First-principles data

Q: What does HSE06 on r²SCAN geometries give for an O atom (bonded to 2 In and 2 Zn; 3.66 Å from the defect) at an O vacancy holding one H (charge -1; as H on metal; the missing O was bonded to 2 In and 1 Zn; nearest metals In at 1.4 Å, In at 2.4 Å, Zn at 2.6 Å, Ga at 3.1 Å and In at 3.7 Å) in InGaZnO4 in a low-density amorphous state at 4.75 g/cm³ (remark: such values missed their lab check; a learned potential made the glass; metals trap two of the electrons, and in HSE06 such forms are almost never as stable as charge +1)?
A: The nuclear quadrupole coupling constant C_Q of ¹⁷O is 2.51 MHz.